First-principles data

Nb4Ge3 (C2/m) / r2SCAN / heat of formation -0.49 eV/atom
CaRuSb2Te6 (Pmc21) / r2SCAN / heat of formation -0.48 eV/atom
Al3Si (P21/m), no spin / r2SCAN / heat of formation 0.08 eV/atom
W2RuSi3 (P21) / r2SCAN / heat of formation -0.32 eV/atom
Mo19O48 (P1) / r2SCAN+U / heat of formation -1.92 eV/atom
SrAlSbO4 (P-1) / r2SCAN / heat of formation -2.63 eV/atom
YNiCoO4 (P21/m) / r2SCAN+U / heat of formation -2.14 eV/atom
TaGaC (I4/mmm) / r2SCAN / heat of formation -0.40 eV/atom
CrTiF8 (P21) / r2SCAN+U+rVV10 / heat of formation -3.09 eV/atom
AgInAsO5 (I4/mmm) / r2SCAN+rVV10 / heat of formation -0.99 eV/atom
Be10Si3O16 (Pmn21) / r2SCAN / heat of formation -2.93 eV/atom
NiSe (P21/c) / r2SCAN / heat of formation -0.32 eV/atom [measured: NiSe (phase not stated): formation enthalpy -14.1 kcal/mol (298 K)]
BaCr5Fe3 (C2/m) / r2SCAN / heat of formation 0.09 eV/atom
C2F4 (P21/c) / optB86b-vdW / heat of formation -1.22 eV/atom
NiPdF4 (P21) / r2SCAN+U / heat of formation -1.83 eV/atom
ordered CuI0.5Br0.5 (P3m1) / r2SCAN / heat of formation -0.26 eV/atom
YFeCo (Imma) / r2SCAN / heat of formation -0.07 eV/atom
MnO (Pca21) / r2SCAN+U / heat of formation -1.94 eV/atom [measured: MnO (manganosite, Fm-3m): formation enthalpy -92 kcal/mol, or -1.99 eV/atom (298 K)]
HfAgSn2 (I4/mmm) / r2SCAN / heat of formation -0.09 eV/atom
Hf2Ni9Ge (P4/mmm) / r2SCAN / heat of formation -0.40 eV/atom
GeMoSe5 (P21/c) / r2SCAN+rVV10 / heat of formation -0.43 eV/atom
AgAs3 (I-42d) / r2SCAN+rVV10 / heat of formation 0.19 eV/atom
V2MoO7 (P21) / r2SCAN+U+rVV10 / heat of formation -2.22 eV/atom
CrHf3N5 (Cm) / r2SCAN / heat of formation -1.60 eV/atom
ScAuSi (F-43m) / r2SCANh / heat of formation -0.76 eV/atom
NbWCo2 (P4/nmm) / r2SCAN / heat of formation 0.00 eV/atom
Nb2VS4 (Pbcn) / r2SCAN+rVV10 / heat of formation -1.39 eV/atom
Ba2PdThO6 (R-3) / r2SCAN / heat of formation -2.67 eV/atom
Ca2Ga(CN2)2N (P21/m) / r2SCAN / heat of formation -0.89 eV/atom
TiRu2P3 (Pnma), spin polarization neglected / r2SCAN+rVV10 / heat of formation -0.83 eV/atom
AgGaS2 (R-3m) / PBEsol / heat of formation -0.38 eV/atom [measured: AgGaS2 (I-42d): formation enthalpy -302.8 kJ/mol, or -0.7846 eV/atom (298 K, EMF)]
Cu2ZnNiO5 (P2/m) / r2SCAN+U / heat of formation -1.04 eV/atom